formula, symmetry, functional, resistivity times mean free path along worst axis [×10⁻¹⁶ Ω m²]
GaPt2La2, C2/c, r2SCAN, 26.0
Ba5Rh2Au2, Cmce, r2SCAN, 52.0
PdAu3, I4/mmm, r2SCAN, 11.1
Al4Ga4Y3, Immm, r2SCAN, 25.3